Computed values

With DFT-LDA, we obtain for BaAl2Cd2 (space group I4/mmm, no. 139) a density of states within about 0.2 eV of the Fermi level of 0.405 states/eV per atom.
Calculations on RbCO3 (space group R-3c) (-3.6% biaxial strain in the (11-20) plane, other dimensions held) with GGA-PBEsol (remark: doubtful: the average over energy may be far from the value at the Fermi level itself, and can even change the other way) yield a density of states within about 0.2 eV of the Fermi level of 1.086 states/eV per atom.
Calculations on Y3GaSe2 (space group Immm, no. 71) ((001)-plane biaxial strain: +2%) with MS-B86bl yield a density of states within about 0.2 eV of the Fermi level of 0.234 states/eV per atom.
Calculations on Mg4CuGa (space group I422, no. 97) with GGA-PBEsol yield a density of states within about 0.2 eV of the Fermi level of 0.384 states/eV per atom.